Computed values

r2SCAN+rVV10 gives defect chalcopyrite mercury gallium sulfide in I-4, No. 82 a shear modulus G of 23.5 GPa and a tensile modulus of 60.3 GPa.
the learned potential PET-MAD, at its own relaxed structure and not DFT's gives Mo2CP in P6_3/mmc, No. 194 a mean atomic volume of the MLFF-optimized structure of 12.59 Å3/atom, a ML-potential energy of formation for structures optimised with the same potential of -0.239 eV atom⁻¹ and a machine-learned force field energy above the hull of competing phases at MLFF-optimised geometries of 182 meV per atom.